Simulation summary

When the Al_C defect in 4H-silicon carbide (4H polytype, C(h) site, q = -1, no phonon-carrier scattering, defect concentration 1×10²⁰ cm⁻³, directionally averaged) is calculated with r2SCAN + T-matrix and Boltzmann transport (remark: this method missed its lab check on dopants that give free carriers; the defect's scattering is probably a little low), the drop in κ_lat at room temperature is 52 % and the added lattice thermal resistivity Δ(1/κL) at room temperature is 2.5 m K/kW.